nickel boride (NiB) in Cmcm, orthorhombic, (110) slab, Ni-terminated, with B beneath by DFT (r2SCAN) → outer atoms move out from slab middle (Ni) -0.33 Å
intermetallic NbRh(001) surface in Pmma, orthorhombic, Nb-terminated, with 2 Rh beneath by DFT (r2SCAN) → outer atoms move out from slab middle (Nb) -0.21 Å
calcium arsenide (Ca5As3) in P63/mcm, hexagonal, (0001) slab, terminated by half a layer of Ca, with Ca3As3 beneath by r2SCAN+rVV10 → outer atoms move out from slab middle (Ca) -0.17 Å
ThRhSn in P-62m, (10-10) surface, ending in half a plane of ThRhSn over Sn by DFT (r2SCAN) → outer atoms move out from slab middle (Sn) 0.19 Å, outer atoms move out from slab middle (Rh) -0.42 Å, outer atoms move out from slab middle (Th) -0.25 Å
nickel silicide (Ni2Si) in Pnma, orthorhombic, (210) slab, NiSi-terminated, with Ni beneath by DFT (r2SCAN) → outer atoms move out from slab middle (Ni) -0.14 Å, outer atoms move out from slab middle (Si) 0.03 Å
lanthanum yttrium oxide (LaY3O6) in Ia-3, cubic, (111) slab, terminated by 3 O, with 6 O beneath by DFT (r2SCAN) → outer atoms move out from slab middle (O) -0.12 Å
TaON(110) surface in C2/m, monoclinic, O-terminated, with N beneath by DFT (r2SCAN) → outer atoms move out from slab middle (O) -0.05 Å
yttrium molybdenum oxide (Y2MoO6) in P42/mnm, tetragonal, (100) slab, O-terminated, with 2 O beneath by DFT (r2SCAN) → outer atoms move out from slab middle (O) 0.03 Å
tin bismuth arsenide (Sn3BiAs4) in Cmmm, orthorhombic, (201) slab, Sn3BiAs4-terminated, with Sn3BiAs4 beneath by r2SCAN+rVV10 → outer atoms move out from slab middle (Sn) -0.17 Å, outer atoms move out from slab middle (Bi) -0.04 Å
rocksalt CsF(210) surface, terminated by half a layer of CsF, with CsF beneath by DFT (r2SCAN) → outer atoms move out from slab middle (Cs) -0.04 Å, outer atoms move out from slab middle (F) -0.17 Å
vanadium hydride (VH2) in I4/mmm, tetragonal, (101) slab, H-terminated, with V beneath by DFT (r2SCAN) → outer atoms move out from slab middle (H) 0.28 Å
intermetallic Sc4Ir3Zn(0001) surface in R-3m, rhombohedral, terminated by half a layer of Zn, with Sc beneath by DFT (r2SCAN) → outer atoms move out from slab middle (Zn) -0.33 Å
BeB12C2 in R-3m, (0001) surface, ending in 3 B over C by DFT (r2SCAN) → outer atoms move out from slab middle (B) -0.22 Å
copper zinc aluminum sulfide (CuZn2AlS4) in I-42m, tetragonal, (001) slab, terminated by half a layer of Zn, with 2 S beneath by DFT (r2SCAN) → outer atoms move out from slab middle (Zn) -1.14 Å
Na2Mg2NiH6 in Pnma, (110) surface, ending in NaH over NaMg2H2 by DFT (r2SCAN) → outer atoms move out from slab middle (H) 0.10 Å, outer atoms move out from slab middle (Na) 0.05 Å
silver gallium selenide (AgGaSe2) in Pmn21, orthorhombic, (100) slab, AgGaSe2-terminated, with AgGaSe2 beneath by r2SCAN+rVV10 → outer atoms move out from slab middle (Ag) -0.61 Å, outer atoms move out from slab middle (Ga) -0.60 Å
calcium platinum silicide (CaPt2Si2) in P4/nmm, tetragonal, (100) slab, CaPt2Si2-terminated, with CaPt2Si2 beneath by DFT (r2SCAN) → outer atoms move out from slab middle (Ca) -0.03 Å, outer atoms move out from slab middle (Si) 0.05 Å
Na6CoSe4 in P63mc, (11-20) surface, ending in Na (out of NaSe) over Se (out of NaSe) and Na by DFT (r2SCAN) → outer atoms move out from slab middle (Na) -0.11 Å
intermetallic Zr2TiAg(100) surface in P4/mmm, tetragonal, terminated by half a layer of TiAg, with 2 Zr beneath by DFT (r2SCAN) → outer atoms move out from slab middle (Ti) -0.21 Å, outer atoms move out from slab middle (Ag) -0.15 Å
titanium tin oxide (TiSnO4) in Cmmm, orthorhombic, (100) slab, O-terminated, with TiSnO2 beneath by DFT (r2SCAN) → outer atoms move out from slab middle (O) 0.07 Å
intermetallic Sc2Ni2In(110) surface in P4/mbm, tetragonal, terminated by half a layer of In, with Sc beneath by DFT (r2SCAN) → outer atoms move out from slab middle (In) -0.07 Å
tin sulfide (SnS) in Cmc21, orthorhombic, (130) slab, S-terminated, with Sn beneath by r2SCAN+rVV10 → outer atoms move out from slab middle (S) -0.04 Å
magnesium zinc sulfide (MgZnS2) in P-4m2, tetragonal, (001) slab, terminated by half a layer of Zn, with S beneath by DFT (r2SCAN) → outer atoms move out from slab middle (Zn) -1.07 Å
Fe5C2 in C2/c, (310) surface, ending in C over Fe by DFT (r2SCAN) → outer atoms move out from slab middle (C) -0.21 Å